Formula, Symmetry, Method, Remark, Result
AuZnAs, P-43m, r²SCAN, doubtful, N(E) within ~0.4 eV of EF 0.415 states/eV per atom; relative energy vs. F-43m ordering 59.87 meV/atom
SrHfTeO6, P312, SevenNet-l3i5 (machine-learned potential), -, bulk modulus 85 GPa